{"formula": "Mg3Ga2Al3", "sg": "P63/mmc", "xc": "DFT-r2SCAN", "average atomic basin volume of magnesium from Bader analysis [Å^3]": 7.8, "average atomic basin volume of gallium from Bader analysis [Å^3]": 34.1, "average atomic basin volume of aluminum from Bader analysis [Å^3]": 20.9}
{"formula": "Ca9In3N2", "sg": "P-3m1", "xc": "DFT-r2SCAN", "average atomic basin volume of calcium from Bader analysis [Å^3]": 16.5, "average atomic basin volume of indium from Bader analysis [Å^3]": 58.8, "average atomic basin volume of nitrogen from Bader analysis [Å^3]": 20.2}
{"formula": "BaPtV2O8", "sg": "C2/m", "xc": "DFT-r2SCAN", "average atomic basin volume of barium from Bader analysis [Å^3]": 25.5, "average atomic basin volume of platinum from Bader analysis [Å^3]": 12.0, "average atomic basin volume of vanadium from Bader analysis [Å^3]": 7.8, "average atomic basin volume of oxygen from Bader analysis [Å^3]": 15.8}
{"formula": "Tl3AcNp2Te6", "sg": "C2/m", "xc": "r2SCAN+rVV10", "average atomic basin volume of thallium from Bader analysis [Å^3]": 32.9, "average atomic basin volume of actinium from Bader analysis [Å^3]": 27.4, "average atomic basin volume of neptunium from Bader analysis [Å^3]": 24.3, "average atomic basin volume of tellurium from Bader analysis [Å^3]": 45.1}
{"formula": "La2Au3Zn4Ga", "sg": "P-4m2", "xc": "DFT-r2SCAN", "average atomic basin volume of lanthanum from Bader analysis [Å^3]": 22.6, "average atomic basin volume of gold from Bader analysis [Å^3]": 26.1, "average atomic basin volume of zinc from Bader analysis [Å^3]": 15.5, "average atomic basin volume of gallium from Bader analysis [Å^3]": 19.1}
{"formula": "Ta3Ge2", "sg": "P4/mbm", "xc": "DFT-r2SCAN", "average atomic basin volume of tantalum from Bader analysis [Å^3]": 15.9, "average atomic basin volume of germanium from Bader analysis [Å^3]": 17.3}
{"formula": "Ag3SiS4", "sg": "Pmn21", "xc": "DFT-r2SCAN", "average atomic basin volume of silver from Bader analysis [Å^3]": 21.1, "average atomic basin volume of silicon from Bader analysis [Å^3]": 5.8, "average atomic basin volume of sulfur from Bader analysis [Å^3]": 25.8}
{"formula": "Ti2V", "sg": "P21/m", "xc": "DFT-r2SCAN", "average atomic basin volume of titanium from Bader analysis [Å^3]": 14.5, "average atomic basin volume of vanadium from Bader analysis [Å^3]": 20.1}
{"formula": "Ag2PuI6", "sg": "R3", "xc": "r2SCAN+rVV10", "average atomic basin volume of silver from Bader analysis [Å^3]": 20.3, "average atomic basin volume of plutonium from Bader analysis [Å^3]": 20.9, "average atomic basin volume of iodine from Bader analysis [Å^3]": 43.5}
{"formula": "BaCdSbF", "sg": "P4/nmm", "xc": "r2SCAN+rVV10", "average atomic basin volume of barium from Bader analysis [Å^3]": 25.8, "average atomic basin volume of cadmium from Bader analysis [Å^3]": 22.5, "average atomic basin volume of antimony from Bader analysis [Å^3]": 38.7, "average atomic basin volume of fluorine from Bader analysis [Å^3]": 15.0}
{"formula": "Ni(O2)2F2", "sg": "Pca21", "xc": "r2SCAN+rVV10", "average atomic basin volume of nickel from Bader analysis [Å^3]": 8.2, "average atomic basin volume of oxygen from Bader analysis [Å^3]": 13.2, "average atomic basin volume of fluorine from Bader analysis [Å^3]": 14.2}
{"formula": "Gd4RhIn", "sg": "F-43m", "xc": "DFT-r2SCAN", "average atomic basin volume of gadolinium from Bader analysis [Å^3]": 24.2, "average atomic basin volume of rhodium from Bader analysis [Å^3]": 31.8, "average atomic basin volume of indium from Bader analysis [Å^3]": 34.4}